Simulation summary

an O vacancy with added H and F near the interface of orthorhombic Hf0.5Zr0.5O2(100) on amorphous SiO2, 0.7 Å into the orthorhombic Hf0.5Zr0.5O2 from interface 1; HSE06 (remark: one site in one model; not checked against measurements); fixed-charge (q = +1) binding energy relative to free H and F atoms, positive if bound: 7.18 eV; binding energy (positive if bound) relative to a free H atom and a free F atom (Fermi level at the CBM of orthorhombic Hf0.5Zr0.5O2): 9.63 eV
V_O+H+F near the interface of amorphous HfO2 on amorphous InGaZnO4, 5.7 Å into the a-HfO2 from interface 1; r2SCAN (remark: one site in one model; a lower structure may be missing; not checked against measurements); fixed-charge (q = +2) binding energy relative to free H and F atoms, positive if bound: 7.98 eV; E_b relative to isolated H and F atoms (positive if bound), E_F at the valence-band maximum of a-InGaZnO4: 7.98 eV; binding energy vs. free H + free F atoms (bound if > 0), Fermi energy at the centre of the a-InGaZnO4 gap: 7.98 eV; dissociation energy into a free H atom plus a free F atom, Fermi level at the CBM of amorphous InGaZnO4: 7.98 eV
regular Si-Si bond with added H and F near the interface of SiO2 on Si0.75Ge0.25(001) strained to Si, depth in Si0.75Ge0.25 = 1.6 Å, relative to interface 1; HSE06 (remark: one site in one model; its depth differs with its charge; not checked against measurements); fixed-charge (q = 0) binding energy relative to free H and F atoms, positive if bound: 6.72 eV; binding energy (positive if bound) relative to a free H atom and a free F atom (Fermi level at the VBM of Si0.75Ge0.25): 6.72 eV; binding energy (positive if bound) relative to a free H atom and a free F atom (Fermi level at mid-gap of Si0.75Ge0.25): 6.72 eV; binding energy (positive if bound) relative to a free H atom and a free F atom (Fermi level at the CBM of Si0.75Ge0.25): 6.72 eV